r2SCAN+rVV10 run on Ca/Ti co-substituted wurtzite GaN with cation-site fractions of 8.33% Ca and 8.33% Ti, (0001) thin film under +2% biaxial strain, one quasirandom Ga40Ca4Ti4N48 supercell finished: volume per cation = 24.24 Å³, ratio of lattice constants c/a = 1.553, mean wurtzite internal parameter u = 0.3865, half the trace of the in-plane stress tensor (tensile positive) = 6.8 GPa
r2SCAN+rVV10 run on Ga-substituted polar orthorhombic Hf0.5Zr0.5O2 with Ga on 6.25% of cation sites and 1.56% of the O sites vacant to compensate it, (001) thin film, -3% epitaxial strain, one Hf15Zr15Ga2O63 SQS supercell, lowest unconstrained path found for ferroelectric switching of 32 f.u. finished: volume per cation site (TS) = 32.01 Å³, theoretical energy gap (at the transition state) = 4.01 eV
r2SCAN+rVV10 run on Al,Gd-codoped t-HfO2 (P42/nmc) with 3.12% Al and 3.12% Gd on the cation sublattice and 1.56% of O sites vacant for charge compensation, σ = 0, single SQS configuration, Hf30AlGdO63 (remark: the tetragonal cell is distorted, and is tetragonal only on average) finished: volume per cation = 33.29 Å³
r2SCAN+rVV10 run on wurtzite Ga0.75Sc0.25N doped with 16.7% Gd on the cation sites, zero stress, single Ga28Sc12Gd8N48 SQS, lowest-energy unconstrained switching path found, 48 f.u. reversed (remark: 4f levels left out) finished: volume per cation site (TS) = 26.43 Å³, c/a ratio at the transition state = 1.527, theoretical energy gap (at the transition state) = 2.27 eV
r2SCAN+rVV10 run on Pca2₁ ZrO2 with Al on 6.25% and Ta on 6.25% of the cation sites, (001) thin film under -2% biaxial strain, one quasirandom Zr28Al2Ta2O64 supercell finished: volume per cation = 32.54 Å³, mean polar shift of the anions from ideal fluorite positions = 0.279 angstrom, half the trace of the in-plane stress tensor (tensile positive) = -8.9 GPa
r2SCAN+rVV10 run on wurtzite GaN, (0001) film at +3% biaxial strain finished: volume per cation = 23.64 Å³, ratio of lattice constants c/a = 1.559, mean wurtzite internal parameter u = 0.3837, half the trace of the in-plane stress tensor (tensile positive) = 12.1 GPa
r2SCAN+rVV10 run on gadolinium- and scandium-doped Pca2_1 Hf0.5Zr0.5O2 with the two dopants on 6.25% and 6.25% of the cation sites respectively and 3.12% of the O sites vacant for charge compensation, cell relaxed to zero stress, single Hf14Zr14Gd2Sc2O62 SQS, all units switched together through Pbcm, oxygen penetrating the cation planes (remark: the polar phase is strongly distorted; 4f levels left out) finished: volume per cation site (TS) = 33.75 Å³, theoretical energy gap (at the transition state) = 4.02 eV
r2SCAN+rVV10 run on Ni-substituted polar orthorhombic ZrO2 with Ni on 9.38% of cation sites and 4.69% of the O sites vacant to compensate it, zero stress, single Zr29Ni3O61 SQS, lowest-energy unconstrained switching path found, 32 f.u. reversed finished: volume per cation site (TS) = 33.51 Å³, theoretical energy gap (at the transition state) = 2.20 eV
r2SCAN+rVV10 run on polar o-HfO2 with 6.25% of the cations replaced by Ce, (001) thin film, -3% epitaxial strain, one Hf30Ce2O64 SQS supercell, lowest unconstrained path found for ferroelectric switching of 32 f.u. finished: volume per cation site (TS) = 32.29 Å³, theoretical energy gap (at the transition state) = 2.45 eV
r2SCAN+rVV10 run on antipolar Pbca-Hf0.5Zr0.5O2 with 37.5% of the host cations replaced by titanium, σ = 0, single SQS configuration, Ti12Hf10Zr10O64 finished: volume per cation = 31.17 Å³
r2SCAN+rVV10 run on wurtzite AlN with Be on 12.5% of the cation sites and Ti on 12.5% of the cation sites, stress-free, one quasi-random Al36Be6Ti6N48 cell finished: volume per cation = 20.51 Å³, ratio of lattice constants c/a = 1.574, mean wurtzite internal parameter u = 0.3862
r2SCAN+rVV10 run on N-doped monoclinic ZrO2 (P21/c) with N on 3.12% of anion sites and charge-compensating vacancies on 1.56% of O sites, Zr32O61N2 cell, energetically most favorable orientation of this phase when held to the polar phase's (111) plane at +2% equibiaxial strain finished: volume per cation = 34.08 Å³, half the trace of the in-plane stress tensor (tensile positive) = -2.2 GPa
r2SCAN+rVV10 run on Ca-substituted polar orthorhombic HfO2 with Ca on 3.12% of cation sites and 1.56% of the O sites vacant to compensate it, (001) film, -3% biaxial strain, Hf31CaO63 SQS cell, homogeneous polarization switching via the tetragonal phase finished: volume per cation site (TS) = 31.85 Å³, theoretical energy gap (at the transition state) = 4.39 eV
r2SCAN+rVV10 run on Al0.75Sc0.25N:P (wurtzite, 8.33% of anion sites substituted), σ = 0, single SQS configuration, Al36Sc12P4N44 finished: volume per cation = 23.62 Å³, ratio of lattice constants c/a = 1.531, mean wurtzite internal parameter u = 0.3960
r2SCAN+rVV10 run on layered hexagonal (held flat) AlN with Y on 16.7% of the cation sites, stress-free, one quasi-random Al40Y8N48 cell finished: volume per cation = 21.86 Å³, ratio of lattice constants c/a = 1.287
r2SCAN+rVV10 run on vacancy-compensated Lu-doped ZrO2 (monoclinic, P21/c) with 6.25% Lu on cation sites and 1.56% vacancies on O sites, Zr30Lu2O63 SQS supercell, one configuration, matched to the polar phase's (111) plane at +2% biaxial strain, own lowest-energy orientation finished: volume per cation = 34.17 Å³, half the trace of the in-plane stress tensor (tensile positive) = -1.9 GPa
r2SCAN+rVV10 run on vacancy-compensated Ba-doped ZrO2 (monoclinic, P21/c) with 3.12% Ba on cation sites and 1.56% vacancies on O sites, Zr31BaO63 SQS supercell, one configuration, matched to the polar phase's (001) plane at 0% biaxial strain, own lowest-energy orientation finished: volume per cation = 35.02 Å³, half the trace of the in-plane stress tensor (tensile positive) = -0.7 GPa
r2SCAN+rVV10 run on NaCl-type GaN with 16.7% Mg and 16.7% Si substitution on the cation sublattice, σ = 0, single SQS configuration, Ga32Mg8Si8N48 finished: volume per cation = 18.26 Å³
r2SCAN+rVV10 run on wurtzite GaN with Sr on 4.17% of the cation sites and Zr on 4.17% of the cation sites, stress-free, one quasi-random Ga44Sr2Zr2N48 cell finished: volume per cation = 23.55 Å³, ratio of lattice constants c/a = 1.616, mean wurtzite internal parameter u = 0.3787
r2SCAN+rVV10 run on polar orthorhombic (Pca21) Hf0.5Zr0.5O2 with Dy on 12.5% of the cation sites and compensating vacancies on 3.12% of the O sites, stress-free, one quasi-random Hf14Zr14Dy4O62 cell, lowest unconstrained path found for polarization reversal in 32 formula units (remark: 4f levels left out) finished: volume per cation site (TS) = 34.11 Å³, theoretical energy gap (at the transition state) = 3.85 eV
r2SCAN+rVV10 run on polar o-Hf0.5Zr0.5O2 with 6.25% of the cations replaced by Ti, biaxially strained (+2%) (111) film, single Hf15Zr15Ti2O64 SQS, coherent polarization reversal, O-crossing path through Pbcm (cation planes traversed) finished: volume per cation site (TS) = 33.39 Å³, theoretical energy gap (at the transition state) = 3.43 eV
r2SCAN+rVV10 run on zinc blende GaN doped with 8.33% Lu on the cation sites, σ = 0, single SQS configuration, Ga44Lu4N48 finished: volume per cation = 23.39 Å³
r2SCAN+rVV10 run on orthorhombic (oIII, Pca2_1) ZrO2 with 3.12% of its oxygen sites left vacant without charge compensation, σ = 0, Zr32O62 supercell finished: volume per cation = 33.77 Å³, mean polar shift of the anions from ideal fluorite positions = 0.307 angstrom
r2SCAN+rVV10 run on undoped tetragonal Hf0.75Zr0.25O2 (P42/nmc) with charge-uncompensated vacancies on 4.69% of O sites, σ = 0, single SQS configuration, Hf24Zr8O61 finished: volume per cation = 32.90 Å³